Calculated properties

compound  symmetry  theory  result
Ti2FeGa  P4/mmm  r²SCAN  unscreened plasma frequency 2.94 eV; rms Fermi velocity ⟨v_F²⟩^(1/2) 3.31 ×10⁵ m/s; product of electrical resistivity ρ and carrier mean free path λ 20.1 ×10⁻¹⁶ Ω m²; smallest principal plasma frequency 1.88 eV; maximum plasma energy ħω_p 3.35 eV; resistivity scaling figure of merit ρλ for the best axis 15.7 ×10⁻¹⁶ Ω m²
Ba2 Ga1 Si3 Zn4  #115  r²SCAN  unscreened plasma frequency 3.68 eV; rms Fermi velocity ⟨v_F²⟩^(1/2) 6.56 ×10⁵ m/s; product of electrical resistivity ρ and carrier mean free path λ 27.4 ×10⁻¹⁶ Ω m²; smallest principal plasma frequency 1.51 eV; maximum plasma energy ħω_p 4.38 eV; resistivity scaling figure of merit ρλ for the best axis 20.3 ×10⁻¹⁶ Ω m²
V6ZnGa  Amm2  r²SCAN  unscreened plasma frequency 2.57 eV; rms Fermi velocity ⟨v_F²⟩^(1/2) 2.10 ×10⁵ m/s; product of electrical resistivity ρ and carrier mean free path λ 16.7 ×10⁻¹⁶ Ω m²; smallest principal plasma frequency 2.33 eV; maximum plasma energy ħω_p 2.75 eV; resistivity scaling figure of merit ρλ for the best axis 14.8 ×10⁻¹⁶ Ω m²
Ag1 Pd1 Te1  #129  r²SCAN  unscreened plasma frequency 4.46 eV; rms Fermi velocity ⟨v_F²⟩^(1/2) 5.89 ×10⁵ m/s; product of electrical resistivity ρ and carrier mean free path λ 14.7 ×10⁻¹⁶ Ω m²; smallest principal plasma frequency 4.30 eV; maximum plasma energy ħω_p 4.54 eV; resistivity scaling figure of merit ρλ for the best axis 14.3 ×10⁻¹⁶ Ω m²
Al1 Ca2 Zn10  #58  r²SCAN  unscreened plasma frequency 3.96 eV; rms Fermi velocity ⟨v_F²⟩^(1/2) 6.55 ×10⁵ m/s; product of electrical resistivity ρ and carrier mean free path λ 21.7 ×10⁻¹⁶ Ω m²; smallest principal plasma frequency 3.70 eV; maximum plasma energy ħω_p 4.23 eV; resistivity scaling figure of merit ρλ for the best axis 19.7 ×10⁻¹⁶ Ω m²
La3Ge3Br2  C2/m  r2SCAN+rVV10  unscreened plasma frequency 1.82 eV; rms Fermi velocity ⟨v_F²⟩^(1/2) 3.55 ×10⁵ m/s; product of electrical resistivity ρ and carrier mean free path λ 55.0 ×10⁻¹⁶ Ω m²; smallest principal plasma frequency 0.72 eV; maximum plasma energy ħω_p 2.78 eV; resistivity scaling figure of merit ρλ for the best axis 24.8 ×10⁻¹⁶ Ω m²
Hf1 Mo1 Nb2  #71  r²SCAN  unscreened plasma frequency 5.88 eV; rms Fermi velocity ⟨v_F²⟩^(1/2) 4.85 ×10⁵ m/s; product of electrical resistivity ρ and carrier mean free path λ 7.36 ×10⁻¹⁶ Ω m²; smallest principal plasma frequency 5.16 eV; maximum plasma energy ħω_p 6.83 eV; resistivity scaling figure of merit ρλ for the best axis 5.25 ×10⁻¹⁶ Ω m²
Rh1 Sn1 Y2  #11  r²SCAN  unscreened plasma frequency 2.59 eV; rms Fermi velocity ⟨v_F²⟩^(1/2) 3.88 ×10⁵ m/s; product of electrical resistivity ρ and carrier mean free path λ 30.0 ×10⁻¹⁶ Ω m²; smallest principal plasma frequency 1.77 eV; maximum plasma energy ħω_p 3.53 eV; resistivity scaling figure of merit ρλ for the best axis 17.0 ×10⁻¹⁶ Ω m²
Cu2 Pt5 Ta1  #139  r²SCAN  unscreened plasma frequency 3.38 eV; rms Fermi velocity ⟨v_F²⟩^(1/2) 4.32 ×10⁵ m/s; product of electrical resistivity ρ and carrier mean free path λ 19.9 ×10⁻¹⁶ Ω m²; smallest principal plasma frequency 3.32 eV; maximum plasma energy ħω_p 3.51 eV; resistivity scaling figure of merit ρλ for the best axis 19.6 ×10⁻¹⁶ Ω m²
Mg1 N1 Sc1 Y2  #123  r²SCAN  unscreened plasma frequency 2.41 eV; rms Fermi velocity ⟨v_F²⟩^(1/2) 2.87 ×10⁵ m/s; product of electrical resistivity ρ and carrier mean free path λ 25.7 ×10⁻¹⁶ Ω m²; smallest principal plasma frequency 2.33 eV; maximum plasma energy ħω_p 2.56 eV; resistivity scaling figure of merit ρλ for the best axis 24.4 ×10⁻¹⁶ Ω m²
In2 Pa2 S5  #64  r2SCAN+rVV10  unscreened plasma frequency 0.41 eV; rms Fermi velocity ⟨v_F²⟩^(1/2) 1.05 ×10⁵ m/s; product of electrical resistivity ρ and carrier mean free path λ 330 ×10⁻¹⁶ Ω m²; smallest principal plasma frequency 0.39 eV; maximum plasma energy ħω_p 0.42 eV; resistivity scaling figure of merit ρλ for the best axis 299 ×10⁻¹⁶ Ω m²
Zr6CO  P-31c  r²SCAN  unscreened plasma frequency 2.04 eV; rms Fermi velocity ⟨v_F²⟩^(1/2) 2.49 ×10⁵ m/s; product of electrical resistivity ρ and carrier mean free path λ 30.3 ×10⁻¹⁶ Ω m²; smallest principal plasma frequency 1.94 eV; maximum plasma energy ħω_p 2.24 eV; resistivity scaling figure of merit ρλ for the best axis 25.8 ×10⁻¹⁶ Ω m²
Bi1 Sr2 Te1  #63  r2SCAN+rVV10  unscreened plasma frequency 2.29 eV; rms Fermi velocity ⟨v_F²⟩^(1/2) 4.02 ×10⁵ m/s; product of electrical resistivity ρ and carrier mean free path λ 41.8 ×10⁻¹⁶ Ω m²; smallest principal plasma frequency 0.99 eV; maximum plasma energy ħω_p 3.46 eV; resistivity scaling figure of merit ρλ for the best axis 19.2 ×10⁻¹⁶ Ω m²
Ge4 Ni4 Y3  #71  r²SCAN  unscreened plasma frequency 2.61 eV; rms Fermi velocity ⟨v_F²⟩^(1/2) 2.93 ×10⁵ m/s; product of electrical resistivity ρ and carrier mean free path λ 23.1 ×10⁻¹⁶ Ω m²; smallest principal plasma frequency 2.31 eV; maximum plasma energy ħω_p 3.02 eV; resistivity scaling figure of merit ρλ for the best axis 18.2 ×10⁻¹⁶ Ω m²
P12 Pr1 Ru4  #204  r²SCAN  unscreened plasma frequency 1.57 eV; rms Fermi velocity ⟨v_F²⟩^(1/2) 2.19 ×10⁵ m/s; product of electrical resistivity ρ and carrier mean free path λ 52.5 ×10⁻¹⁶ Ω m²
Au4 Bi1 Sb3  #221  r²SCAN  unscreened plasma frequency 9.16 eV; rms Fermi velocity ⟨v_F²⟩^(1/2) 12.7 ×10⁵ m/s; product of electrical resistivity ρ and carrier mean free path λ 7.78 ×10⁻¹⁶ Ω m²
Mn3 Zr1  #166  r²SCAN  unscreened plasma frequency 1.27 eV; rms Fermi velocity ⟨v_F²⟩^(1/2) 1.21 ×10⁵ m/s; product of electrical resistivity ρ and carrier mean free path λ 39.4 ×10⁻¹⁶ Ω m²; smallest principal plasma frequency 1.20 eV; maximum plasma energy ħω_p 1.39 eV; resistivity scaling figure of merit ρλ for the best axis 33.2 ×10⁻¹⁶ Ω m²
B1 Ca2 Pt6  #225  r²SCAN  unscreened plasma frequency 4.09 eV; rms Fermi velocity ⟨v_F²⟩^(1/2) 4.67 ×10⁵ m/s; product of electrical resistivity ρ and carrier mean free path λ 16.5 ×10⁻¹⁶ Ω m²
Cs2NaNiCl6  P-3m1  r2SCAN+U+rVV10  unscreened plasma frequency 0.89 eV; rms Fermi velocity ⟨v_F²⟩^(1/2) 1.73 ×10⁵ m/s; product of electrical resistivity ρ and carrier mean free path λ 111 ×10⁻¹⁶ Ω m²; smallest principal plasma frequency 0.08 eV; maximum plasma energy ħω_p 1.09 eV; resistivity scaling figure of merit ρλ for the best axis 74.0 ×10⁻¹⁶ Ω m²
Ba5 Ga5 Sb1  #187  r²SCAN  unscreened plasma frequency 1.33 eV; rms Fermi velocity ⟨v_F²⟩^(1/2) 3.12 ×10⁵ m/s; product of electrical resistivity ρ and carrier mean free path λ 90.3 ×10⁻¹⁶ Ω m²; smallest principal plasma frequency 1.19 eV; maximum plasma energy ħω_p 1.40 eV; resistivity scaling figure of merit ρλ for the best axis 85.4 ×10⁻¹⁶ Ω m²
V4GeC2S  P-6m2  r²SCAN  unscreened plasma frequency 4.03 eV; rms Fermi velocity ⟨v_F²⟩^(1/2) 3.27 ×10⁵ m/s; product of electrical resistivity ρ and carrier mean free path λ 11.0 ×10⁻¹⁶ Ω m²; smallest principal plasma frequency 3.45 eV; maximum plasma energy ħω_p 4.29 eV; resistivity scaling figure of merit ρλ for the best axis 9.64 ×10⁻¹⁶ Ω m²
Ir1 S4 Y6  #63  r²SCAN  unscreened plasma frequency 2.35 eV; rms Fermi velocity ⟨v_F²⟩^(1/2) 3.44 ×10⁵ m/s; product of electrical resistivity ρ and carrier mean free path λ 33.4 ×10⁻¹⁶ Ω m²; smallest principal plasma frequency 1.84 eV; maximum plasma energy ħω_p 2.74 eV; resistivity scaling figure of merit ρλ for the best axis 26.6 ×10⁻¹⁶ Ω m²
CaScGa2  Amm2  r²SCAN  unscreened plasma frequency 2.60 eV; rms Fermi velocity ⟨v_F²⟩^(1/2) 3.73 ×10⁵ m/s; product of electrical resistivity ρ and carrier mean free path λ 29.9 ×10⁻¹⁶ Ω m²; smallest principal plasma frequency 1.17 eV; maximum plasma energy ħω_p 4.01 eV; resistivity scaling figure of merit ρλ for the best axis 12.9 ×10⁻¹⁶ Ω m²
Cr2 Ir2 Ni1  #12  r²SCAN  unscreened plasma frequency 3.00 eV; rms Fermi velocity ⟨v_F²⟩^(1/2) 2.48 ×10⁵ m/s; product of electrical resistivity ρ and carrier mean free path λ 14.9 ×10⁻¹⁶ Ω m²; smallest principal plasma frequency 2.61 eV; maximum plasma energy ħω_p 3.34 eV; resistivity scaling figure of merit ρλ for the best axis 12.0 ×10⁻¹⁶ Ω m²